ZnF2(110), ligand transfer F* + Si(CH3)4 → CH3* + SiF(CH3)3, which hands CH3 to a top Zn atom (originally bonded to 5 F), 1.65 nm² supercell / HSE06-D3(BJ)//r²SCAN+rVV10 (remark: r2SCAN+rVV10 missed its lab check on barriers) / intrinsic activation energy (relative to the adsorbed reactant): 1.87 eV / transition state energy with respect to the separated reactants: 0.97 eV / reverse activation energy from the adsorbed products: 1.41 eV / largest cumulative energy rise from any state to a later one on the reaction and desorption pathway: 1.87 eV
amorphous SiO2 with 4.1 × 10¹⁴ Si-CH3 groups/cm², etch step (*O)3Si(CH3) + HCl(g) → (*O)3SiCl + CH4(g) (HCl replacing CH3), at the silicon atom originally bound to oxygen at 1.62, 1.64 and 1.67 Å and to carbon at 1.85 Å, with the 1.85 Å bond being cleaved, 1.45 nm² slab model / HSE06-D3(BJ)//r²SCAN+rVV10 with a CCSD(T) cluster correction (remark: r2SCAN+rVV10 missed its lab check on barriers; may include the release of crowding strain; one patch of a glass that a learned potential made; one site of one small amorphous model) / energy barrier from the adsorbed reactants to the transition state: 2.23 eV / TS energy relative to isolated reactants: 1.93 eV / reverse activation energy relative to the adsorbed products: 3.19 eV
amorphous Ta2O5 with 4.7 OH/nm², reaction O-H* + Ru(dmbd)(CO)3 → O-Ru(CO)3(dmbd·H)* (Ru(dmbd)(CO)3 = tricarbonyl(2,3-dimethylbutadiene)ruthenium), surface cell area 1.27 nm² / ωB97M-V//r²SCAN+rVV10 (remark: r2SCAN+rVV10 missed its lab check on barriers; a lower path may exist; one patch of a glass that a learned potential made; the slab has a lower form) / E_a from the adsorbed state: 0.94 eV / E_TS relative to the separated reactants: -0.25 eV
Si(001)-(2×1) with SB steps lacking rebonded edge atoms and H passivation away from the reaction site, reaction GeH3* + H* → GeH2* + H2(g) (elimination from an adsorbed fragment; the group's H leaves with the other site's H) at two neighbouring atoms of a step's edge (Si-GeH3 and Si-H), 4.73 nm² supercell / HSE06-D3(BJ)//r²SCAN+rVV10 (remark: not checked against measurements) / reaction barrier: 2.29 eV / backward barrier from an intermediate: 0.18 eV
clean TiN(100) surface, reaction [C4H7O]* + Mo(cht)(CO)3 → [C4H7O]Mo(cht)(CO)2* + CO (Mo(cht)(CO)3 = tricarbonyl(cycloheptatriene)molybdenum) at a full inhibitor layer of butanal (bound by butanal → C4H7O* + ½ H2; 5.6 per nm²), less one molecule per cell,, surface cell area 1.78 nm² / rev-vdW-DF2//r²SCAN+rVV10 (remark: not checked against measurements; a spectator ligand has slipped on or left its metal; from a constrained structure, not a true saddle; its electronic state is in doubt) / E_a from the adsorbed state: 2.14 eV
hydroxylated monoclinic HfO2(-111) with 2.3 terminal and 2.3 bridging OH/nm², reaction O-Hf(NMe2)3* → O-Hf(NMe2)(NMeCH2)* + HNMe2 (hydrogen transfer between ligands; following O-H* + Hf(NMe2)4 → O-Hf(NMe2)3* + HNMe2; the grafted Hf is bonded to two O of the surface), 1.31 nm² supercell / HSE06-D3(BJ)//r²SCAN+rVV10 (remark: not checked against measurements) / reaction barrier: 1.63 eV / reverse activation energy from the adsorbed products: 0.58 eV / max(E_j − E_i) over all states i and later states j of the reaction path, including the desorbed state: 2.31 eV
amorphous Al2O3 with 7.2 OH per nm², carrying the product of Mo(cht)(CO)3 → Mo(cht)(CO)2* + CO, reaction Mo(cht)(CO)2* + H2 → Mo(cht)(CO)(H2)* + CO, surface cell area 1.11 nm² / HSE06-D3(BJ)//r²SCAN+rVV10 (remark: not checked against measurements; one patch of a glass that a learned potential made; the ligand could probably leave far faster unaided; the slab has a lower form) / E_a from the adsorbed state: 1.83 eV / E_TS relative to the separated reactants: 1.68 eV
bare C54 TiSi2(001) surface, reaction Mo(cht)(CO)3 → Mo(cht)(CO)2* + CO* (Mo(cht)(CO)3 = tricarbonyl(cycloheptatriene)molybdenum), surface cell area 1.57 nm² / optB88-vdW//r²SCAN+rVV10 (remark: r2SCAN+rVV10 missed its lab check on barriers; a lower, reacted state exists; a structure isn't fully relaxed; includes a rearrangement of the surface; its electronic state is in doubt; other bonds change too; the adsorbed molecule has a nearly broken bond; the slab has a lower form) / E_a from the adsorbed state: 0.28 eV
Si(001) surface with a 2×1 surface unit cell and Cl termination, reaction H(g) + Cl* → HCl(g) (abstraction by a radical) at a surface Ge atom next to Si, 2.36 nm² supercell / r²SCAN+rVV10 (remark: this method missed its lab check on barriers) / activation barrier from the adsorbed state: 0.07 eV / E_TS relative to separated reactants: 0.00 eV / reverse activation energy from the adsorbed products: 1.02 eV / max(E_j − E_i) over all states i and later states j of the reaction path, including the desorbed state: 0.13 eV
clean Si(001)-2×1, reaction 2 Sb (top layer) → Sb2(g) + a dimer vacancy (desorption of a group V dimer) at the two atoms of one dimer (bare Sb and bare Sb), 2.36 nm² cell / HSE06-D3(BJ)//r²SCAN+rVV10 (remark: not checked against measurements; a spin crossing wasn't calculated; its electronic state is in doubt; no saddle was found) / reaction barrier: 6.42 eV
clean Mo(110), reaction [C5H7O2]* + MoCl5 → Cl* + [C5H7O2]MoCl4* at a full inhibitor layer of acetylacetone (enol) (bound by Hacac → C5H7O2* + ½ H2; 3.3 per nm²), surface cell area 1.54 nm² / r²SCAN+rVV10 (remark: not checked against measurements; from a constrained structure, not a true saddle; the adsorbed precursor is ionized, so this holds only at about one per cell) / E_a from the adsorbed state: 1.28 eV
clean W(110), reaction [C2H5O]* + MoCl5 → Cl* + [C2H5O]MoCl4 at a full inhibitor layer of ethanol (bound by EtOH → C2H5O* + ½ H2; 6.7 per nm²), surface cell area 1.48 nm² / r²SCAN+rVV10 (remark: not checked against measurements; a lower path may exist; from a constrained structure, not a true saddle; the adsorbed precursor is ionized, so this holds only at about one per cell) / E_a from the adsorbed state: 1.25 eV
hydroxylated monoclinic ZrO2(-111), with 4.5 bridging OH per nm², reaction O-H* + (O)2Zr(C5H5)(NMe2)* → (O)3Zr(C5H5)* + HNMe2 (later ligand exchange; following O-H* + ZrCp(NMe2)3 → O-Zr(C5H5)(NMe2)2* + HNMe2 and then O-H* + O-Zr(C5H5)(NMe2)2* → (O)2Zr(C5H5)(NMe2)* + HNMe2; the grafted Zr is bonded to three O of the surface), 1.33 nm² cell / rev-vdW-DF2//r²SCAN+rVV10 (remark: r2SCAN+rVV10 missed its lab check on barriers) / reaction barrier: 1.03 eV / reverse activation energy from the adsorbed products: 0.69 eV / max(E_j − E_i) over all states i and later states j of the reaction path, including the desorbed state: 1.23 eV
H-terminated 4H-SiC(000-1), reaction SiH2(g) + H* → SiH3* (insertion in a surface bond) at a surface C atom, 0.98 nm² supercell / RPBE//r²SCAN+rVV10 (remark: not checked against measurements) / activation barrier from the adsorbed state: 0.62 eV / reverse activation barrier E_a(rev): 2.79 eV
a-Si3N4 with 4.3 NH2/nm² and 4.3 NH/nm², reaction N-H* + SiCl4 → N-SiCl3* + HCl, surface cell area 1.16 nm² / HSE06-D3(BJ)//r²SCAN+rVV10 (remark: r2SCAN+rVV10 missed its lab check on barriers; includes a surface proton's move; its edge-sharing tetrahedra may be unusually reactive; one patch of a glass that a learned potential made; the slab has a lower form) / E_a from the adsorbed state: 0.75 eV
otherwise H-covered Si(001)-2×1, with one Ga atom in the nearest like top site that isn't bonded to the site, reaction SiH2Cl2(g) → SiH2Cl* + Cl* (dissociative adsorption) at the two atoms of one dimer (bare Si and bare Si), no H on Ga, 2.36 nm² cell / RPBE//r²SCAN+rVV10 (remark: r2SCAN+rVV10 missed its lab check on barriers) / activation barrier from the adsorbed state: 0.06 eV / E_TS relative to separated reactants: 0.20 eV / reverse activation barrier E_a(rev): 1.90 eV / overall reaction barrier, maximum energy rise from any state to a subsequent state: 0.20 eV